Calculated properties

Task: estimate the r2SCAN meta-GGA result for LiInF4 in Pbcn.
Answer: average phonon frequency of the Li atoms 380 1/cm, average phonon frequency of the In atoms 178 1/cm and average phonon frequency of the F atoms 293 1/cm

Task: estimate the r2SCAN+U result for KMnF4 in P21/c.
Answer: average phonon frequency of the K atoms 124 1/cm, average phonon frequency of the Mn atoms 301 1/cm and average phonon frequency of the F atoms 281 1/cm

Task: estimate the r2SCAN meta-GGA result for palmierite (K2Pb(SO4)2).
Answer: average phonon frequency of the K atoms 135 1/cm, average phonon frequency of the Pb atoms 57 1/cm, average phonon frequency of the S atoms 668 1/cm and average phonon frequency of the O atoms 483 1/cm

Q: What does r2SCAN+U give for rhombohedral Bi2MnTiO6 in R3?
A: The average phonon frequency of the Bi atoms is 96 1/cm, the average phonon frequency of the Mn atoms is 198 1/cm, the average phonon frequency of the Ti atoms is 312 1/cm and the average phonon frequency of the O atoms is 374 1/cm.

Task: estimate the r2SCAN meta-GGA result for cubic Rb7NaSi8 in Pa-3.
Answer: average phonon frequency of the Rb atoms 62 1/cm, average phonon frequency of the Na atoms 170 1/cm and average phonon frequency of the Si atoms 237 1/cm

Task: estimate the r2SCAN meta-GGA result for BaNiSn3 in I4mm.
Answer: average phonon frequency of the Ba atoms 90 1/cm, average phonon frequency of the Ni atoms 159 1/cm and average phonon frequency of the Sn atoms 105 1/cm

Task: estimate the r2SCAN meta-GGA result for Sr2GdCu2RuO8 in P4/mbm.
Answer: arithmetic mean of the phonon frequencies 293 1/cm, TD derived from the average phonon frequency 562 K, width of the widest forbidden frequency range between phonon bands 0 1/cm, ZPVE 54.5 meV per atom and mass-specific isochoric heat capacity at 298 K 0.419 J/(g K)

Task: estimate the r2SCAN meta-GGA result for trigonal Ba3Hf2TiO9 in P-3m1.
Answer: average phonon frequency of the Ba atoms 109 1/cm, average phonon frequency of the Hf atoms 164 1/cm, average phonon frequency of the Ti atoms 292 1/cm and average phonon frequency of the O atoms 380 1/cm

Task: estimate the r2SCAN+U result for rhombohedral CaMn2SnO6 in R3.
Answer: average phonon frequency of the Ca atoms 229 1/cm, average phonon frequency of the Mn atoms 266 1/cm, average phonon frequency of the Sn atoms 205 1/cm and average phonon frequency of the O atoms 424 1/cm

Q: What does r2SCAN+rVV10 give for orthorhombic BaAg2SiSe4 in I222?
A: The average phonon frequency of the Ag atoms is 72 1/cm, the average phonon frequency of the Ba atoms is 80 1/cm, the average phonon frequency of the Si atoms is 364 1/cm and the average phonon frequency of the Se atoms is 140 1/cm.

Q: What does r2SCAN meta-GGA give for tetragonal Ba2TbNbO6 in I4/m?
A: The average phonon frequency of the Ba atoms is 93 1/cm, the average phonon frequency of the Tb atoms is 150 1/cm, the average phonon frequency of the Nb atoms is 250 1/cm and the average phonon frequency of the O atoms is 358 1/cm.

Task: estimate the r2SCAN meta-GGA result for tetragonal MgCd4O5 in I4/m.
Answer: average phonon frequency of the Mg atoms 262 1/cm, average phonon frequency of the Cd atoms 134 1/cm and average phonon frequency of the O atoms 342 1/cm

Q: What does r2SCAN meta-GGA give for pyroxene-type BiGaO3?
A: The average phonon frequency of the Bi atoms is 109 1/cm, the average phonon frequency of the Ga atoms is 243 1/cm and the average phonon frequency of the O atoms is 411 1/cm.

Q: What does r2SCAN meta-GGA give for hexagonal CoCN2 in P6_3/mmc?
A: The average phonon frequency of the Co atoms is 187 1/cm, the average phonon frequency of the C atoms is 854 1/cm and the average phonon frequency of the N atoms is 583 1/cm.

Q: What does r2SCAN+rVV10 give for monoclinic Cu2MnSnTe3S in Cm?
A: The arithmetic mean of the phonon frequencies is 139 1/cm, the TD derived from the average phonon frequency is 266 K, the width of the widest forbidden frequency range between phonon bands is 77 1/cm, the ZPVE is 25.8 meV per atom and the mass-specific isochoric heat capacity at 298 K is 0.266 J/(g K).

Task: estimate the r2SCAN meta-GGA result for Na5TaO5 in C2/c.
Answer: average phonon frequency of the Na atoms 214 1/cm, average phonon frequency of the Ta atoms 182 1/cm and average phonon frequency of the O atoms 409 1/cm

Task: estimate the r2SCAN meta-GGA result for Ta8W in I4/mmm.
Answer: average phonon frequency of the Ta atoms 124 1/cm and average phonon frequency of the W atoms 134 1/cm

Task: estimate the r2SCAN meta-GGA result for monoclinic Bi2ZnSnO6 in P2_1/c.
Answer: average phonon frequency of the Bi atoms 96 1/cm, average phonon frequency of the Zn atoms 154 1/cm, average phonon frequency of the Sn atoms 208 1/cm and average phonon frequency of the O atoms 365 1/cm

Task: estimate the r2SCAN+U result for trigonal ZnMnIrO6 in P-31c.
Answer: average phonon frequency of the Zn atoms 148 1/cm, average phonon frequency of the Mn atoms 325 1/cm, average phonon frequency of the Ir atoms 200 1/cm and average phonon frequency of the O atoms 477 1/cm

Task: estimate the r2SCAN meta-GGA result for rhombohedral YScO3 in R-3.
Answer: average phonon frequency of the Y atoms 193 1/cm, average phonon frequency of the Sc atoms 283 1/cm and average phonon frequency of the O atoms 405 1/cm

Task: estimate the r2SCAN+rVV10 result for AuAsSe in Pca21.
Answer: average phonon frequency of the Au atoms 101 1/cm, average phonon frequency of the As atoms 177 1/cm and average phonon frequency of the Se atoms 161 1/cm

Q: What does r2SCAN+rVV10 give for BaSr2Sb2 in P-3m1?
A: The average phonon frequency of the Ba atoms is 70 1/cm, the average phonon frequency of the Sr atoms is 104 1/cm and the average phonon frequency of the Sb atoms is 90 1/cm.

Task: estimate the r2SCAN meta-GGA result for Hf3Zn3N in Fd-3m.
Answer: average phonon frequency of the Hf atoms 124 1/cm, average phonon frequency of the Zn atoms 160 1/cm and average phonon frequency of the N atoms 493 1/cm

Task: estimate the r2SCAN+rVV10 result for triclinic Te3SeO8 in P-1.
Answer: average phonon frequency of the Te atoms 175 1/cm, average phonon frequency of the Se atoms 250 1/cm and average phonon frequency of the O atoms 405 1/cm

Q: What does r2SCAN+U give for monoclinic SrFeTeO6 in C2?
A: The average phonon frequency of the Sr atoms is 124 1/cm, the average phonon frequency of the Fe atoms is 299 1/cm, the average phonon frequency of the Te atoms is 240 1/cm and the average phonon frequency of the O atoms is 441 1/cm.

Q: What does r2SCAN meta-GGA give for tetragonal Sr4OF6 in P4_2/nmc?
A: The average phonon frequency of the Sr atoms is 148 1/cm, the average phonon frequency of the O atoms is 358 1/cm and the average phonon frequency of the F atoms is 241 1/cm.

Task: estimate the r2SCAN meta-GGA result for YSGG (Y3Sc2Ga3O12).
Answer: average phonon frequency of the Y atoms 176 1/cm, average phonon frequency of the Sc atoms 301 1/cm, average phonon frequency of the Ga atoms 255 1/cm and average phonon frequency of the O atoms 445 1/cm

Task: estimate the r2SCAN+rVV10 result for monoclinic LaY2In3Te6 in C2/m.
Answer: average phonon frequency of the La atoms 101 1/cm, average phonon frequency of the Y atoms 127 1/cm, average phonon frequency of the In atoms 56 1/cm and average phonon frequency of the Te atoms 89 1/cm

Task: estimate the r2SCAN meta-GGA result for Ba2Hf3O8 in C2/m.
Answer: average phonon frequency of the Ba atoms 108 1/cm, average phonon frequency of the Hf atoms 157 1/cm and average phonon frequency of the O atoms 419 1/cm

Q: What does r2SCAN+U give for triclinic VSb3(PO4)6 in P1?
A: The average phonon frequency of the V atoms is 314 1/cm, the average phonon frequency of the Sb atoms is 245 1/cm, the average phonon frequency of the P atoms is 651 1/cm and the average phonon frequency of the O atoms is 520 1/cm.

Q: What does r2SCAN meta-GGA give for orthorhombic In2TiO5 in Pnma?
A: The average phonon frequency of the In atoms is 161 1/cm, the average phonon frequency of the Ti atoms is 335 1/cm and the average phonon frequency of the O atoms is 427 1/cm.

Task: estimate the r2SCAN meta-GGA result for tetragonal CuHg2BSe4 in I-4.
Answer: average phonon frequency of the Cu atoms 118 1/cm, average phonon frequency of the Hg atoms 57 1/cm, average phonon frequency of the B atoms 503 1/cm and average phonon frequency of the Se atoms 162 1/cm